* LaAt3 in Cmcm, 2D sheet, number of layers: 1: HSE06+D3(BJ) (remark: doubtful: it includes the strain energy of another functional's geometry) formation energy -1.64 eV/atom